DFT results

Q: What does r2SCAN with HSE06 band edges give for Cu on Hg's site in CuHg2AlS4 (I-4) (site 2b at 0 0 0.5) (remark: further charges may be stable)?
A: The trap level Et − Ev (0/1−) is 0.50 eV and the trap depth Ec − Et (0/1−) is 0.84 eV.

Q: What does HSE06 give for the Mn_Sr defect in N8O6P6Sr3 (No. 147) (site 2d at 1/3 2/3 0.12)?
A: The trap level Et − Ev (0/2−) is 4.61 eV, the trap depth Ec − Et (0/2−) is 1.40 eV, the trap level Et − Ev (2−/3−) is 5.66 eV and the trap depth Ec − Et (2−/3−) is 0.35 eV.

Task: estimate the HSE06 result for the Cl_O defect in Al6O11Sr2 (No. 58) (site 4g at 0.06 0.3 0) (remark: further charges may be stable).
Answer: trap level Et − Ev (1+/1−) 4.87 eV and trap depth Ec − Et (1+/1−) 1.08 eV

Task: estimate the HSE06 result for N vacancy in Hf2ON2 (P1) (site 1a at 0.98 0.2 0.92) (remark: further charges may be stable).
Answer: trap level Et − Ev (3+/2+) 1.31 eV, trap depth Ec − Et (3+/2+) 1.86 eV, trap level Et − Ev (2+/1+) 1.88 eV and trap depth Ec − Et (2+/1+) 1.28 eV

Task: estimate the HSE06 result for N_S–Ti_Mo in 2H-molybdenum disulphide (remark: N_S–Ti_Mo(-3) may not be converged; at or just beyond a band edge in HSE06).
Answer: trap level Et − Ev (2−/3−) 1.43 eV and trap depth Ec − Et (2−/3−) 0.01 eV

Task: estimate the DD-RSH-CAM result for the V_O defect in russellite bismuth tungstate (site 4a at 0.24 0.5 0.78) (remark: further charges may be stable).
Answer: trap level Et − Ev (2+/0) 3.18 eV and trap depth Ec − Et (2+/0) 0.77 eV

Q: What does PBE0 give for Mg_Hf–Mg_Hf in polar orthorhombic hafnia (No. 29) (remark: Mg_Hf–Mg_Hf(-4) may not be converged)?
A: The trap level Et − Ev (2−/4−) is 2.40 eV.

Q: What does DD-RSH-CAM give for the Ti_Mg defect in karrooite (magnesium dititanate) (No. 63) (remark: further charges may be stable)?
A: The trap level Et − Ev (2+/1+) is 4.14 eV and the trap depth Ec − Et (2+/1+) is 1.78 eV.